{"formula": "B2CoCr2(101)", "sg": "#127", "case": "5.2 Å film", "xc": "r²SCAN+rVV10", "remark": "doubtful: it includes the strain energy of another functional's geometry", "surface energy [J/m²]": 3.69}
{"formula": "HgS2Zr(11-20)", "sg": "#166", "case": "7.2 Å film", "xc": "GGA-PBEsol", "surface energy [J/m²]": 0.64}
{"formula": "Ga6La2Ni(111)", "sg": "#225", "case": "10.2 Å film", "xc": "SOGGA", "remark": "doubtful: it includes the strain energy of another functional's geometry", "surface energy [J/m²]": 1.33}
{"formula": "Bi2CsF7(100)", "sg": "#65", "case": "3.6 Å film", "xc": "r²SCAN", "surface energy [J/m²]": 0.29}
{"formula": "CoCuPt2(110)", "sg": "#123", "case": "3.8 Å film", "xc": "r²SCAN", "surface energy [J/m²]": 2.14}
{"formula": "anti-CdCl2-type diyttrium carbide(11-20)", "case": "5.3 Å film", "xc": "r²SCAN", "surface energy [J/m²]": 1.50}
{"formula": "BRh6Ti2(111)", "sg": "#225", "case": "9.0 Å film", "xc": "GGA-PBEsol", "surface energy [J/m²]": 2.60}
{"formula": "Cd4HgSeTe4(100)", "sg": "#44", "case": "4.5 Å film", "xc": "r²SCAN", "surface energy [J/m²]": 0.21}